Q: What does SOGGA give for Ag2 Cd1 Se3 Si1 Te1 (Cm) (remark: without LO-TO splitting)?
A: The highest-frequency Γ mode without LO–TO splitting is 401 cm⁻¹.

Task: estimate the DFT (PBEsol) result for Au1 Pd4 Sn1 (C2/m) (under uniaxial strain of +1.5% in the [001] direction, other dimensions fixed) (remark: without LO-TO splitting).
Answer: highest-frequency Γ mode without LO–TO splitting 199 cm⁻¹